rocksalt rubidium chloride (Fm-3m)
functional: PBE+D3
formation enthalpy: -2.15 eV/atom
experiment: formation enthalpy = -430.5 kJ/mol (298 K)

orthorhombic Hf2O6PbSr (Amm2)
functional: DFT (PBE)
remark: doubtful: it includes the strain energy of another functional's geometry
formation enthalpy: -3.00 eV/atom

orthorhombic Pb2S6ScTa (Pmna)
functional: PET-OMAD-S (machine-learned potential)
formation enthalpy: -0.96 eV/atom

orthorhombic NbSi8W3 (Cmmm)
functional: MACE-MPA-0 (machine-learned potential)
formation enthalpy: -0.40 eV/atom

cubic Mo3Ti (Pm-3n)
functional: MACE-MPA-0 (machine-learned potential)
formation enthalpy: 0.03 eV/atom

wurtzite mercury selenide
functional: rVV10
formation enthalpy: -0.11 eV/atom
experiment: HgSe (F-43m): formation enthalpy = -43.3 kJ/mol

rhombohedral Ga2RuSc4Zn (R-3m)
functional: MS2
remark: doubtful: it includes the strain energy of another functional's geometry
formation enthalpy: -0.60 eV/atom

trigonal Hf3Se2Te6W (P3m1)
functional: DFT (LDA)
remark: doubtful: it includes the strain energy of another functional's geometry
formation enthalpy: -0.57 eV/atom